r²SCAN+SOC run on Cu₂CaAs₂(100) surface in P4/nmm, No. 129, 8.2 Å thick film finished: density of states within about 0.2 eV of the Fermi level = 0.495 states/eV per atom
r2SCAN run on Cu₃Ni₄(100) surface in I4/mmm, No. 139, 6.2 Å thick film finished: density of states within about 0.2 eV of the Fermi level = 0.758 states/eV per atom, spin polarisation near the Fermi level = -54.27 %, largest spin moment on one atom = 0.841 μB
r²SCAN+rVV10 run on AgMg₃Sr₄(110) surface in P4/mmm, No. 123, 5.7 Å thick film (remark: doubtful) finished: density of states within about 0.2 eV of the Fermi level = 0.984 states/eV per atom
r2SCAN run on Nb₂Ti₂CN₃(110) surface in P4mm, No. 99, 8.7 Å thick film finished: density of states within about 0.2 eV of the Fermi level = 0.404 states/eV per atom
LDA run on In₃Pt₂(0001) surface in P3̄m1, No. 164, 5.5 Å thick film finished: density of states within about 0.2 eV of the Fermi level = 0.415 states/eV per atom
WC run on RuWNbTa in F4̄3m, No. 216 (remark: doubtful) finished: density of states within about 0.2 eV of the Fermi level = 0.465 states/eV per atom
r²SCAN+D3(BJ) run on Sc₂TeSe(101̄0) surface in R3̄m, No. 166, 11.4 Å thick film finished: density of states within about 0.2 eV of the Fermi level = 0.704 states/eV per atom
r2SCAN run on FeMnYGe₂(100) surface in I4̄m2, No. 119, 7.8 Å thick film finished: density of states within about 0.2 eV of the Fermi level = 0.493 states/eV per atom, spin polarisation near the Fermi level = 19.29 %, largest spin moment on one atom = 3.787 μB
r²SCAN+SOC run on PdPtGe in P4/nmm, (100) surface, 5.7 Å film (remark: doubtful) finished: density of states within about 0.2 eV of the Fermi level = 0.452 states/eV per atom
r2SCAN run on Hf₂Se₃(010) surface in P2₁/m, No. 11, 3.7 Å thick film finished: density of states within about 0.2 eV of the Fermi level = 0.467 states/eV per atom
PBEsol run on Sn₄NiPd(101) surface in P4/mmm, No. 123, 7.3 Å thick film finished: density of states within about 0.2 eV of the Fermi level = 0.488 states/eV per atom
HSE06 run on MgPdGa in I4mm, (100) surface, 8.1 Å film finished: density of states within about 0.2 eV of the Fermi level = 0.237 states/eV per atom